First-principles data

* ordered Sn₀.₂₅Ge₀.₅Si₀.₂₅O₂ [#2], +2% biaxial strain parallel to (001): HSE06@PBE calculated Eg (direct) 3.416 eV
* ordered Ba₀.₅Sr₀.₅HfO₃ [#123], -1.5% biaxial strain parallel to (110): HSE06@PBE calculated Eg (direct) 5.593 eV